Calculated properties

crystal & case & functional & remark & result \\
\hline
amorphous Ga$_{2}$O$_{3}$ (a-Ga$_{2}$O$_{3}$) & O atom (bonded to 3 Ga at 1.89 to 1.92 Å), quenched, defect-free, sample ID 1 & HSE06 on r²SCAN geometries & such values missed their lab check; a learned potential made the glass & quadrupole coupling C_Q of ¹⁷O 7.41 MHz \\
wz-AlN with Si and compensating vacancies on 18.8% and 6.25% of the cation lattice sites, respectively & σ = 0, Al$_{36}$Si$_{9}$N$_{48}$ SQS (one configuration), homogeneous P reversal, wurtzite → h-BN-like → inverted wurtzite & HSE06 on r²SCAN+rVV10 geometries & not checked against measurements & switching barrier 228.7 meV per formula unit \\